Simulation summary

| formula | symmetry | method | remark | result |
|---|---|---|---|---|
| orthorhombic intermetallic Mg<sub>5</sub>Ga | Cmmm | r2SCAN | metallic, and in good metals electrons carry most of the heat | bulk over shear modulus 1.86; longitudinal sound speed 5.45 km/s; transverse sound speed 3.05 km/s; mean sound speed 3.39 km/s; Debye temperature 367 K; minimum lattice thermal conductivity 0.85 W/(m K) |
| cubic Laves phase HoRh<sub>2</sub> | - | r2SCAN | - | permittivity at 633 nm (ε1) -13; permittivity at 633 nm (ε2) 26 |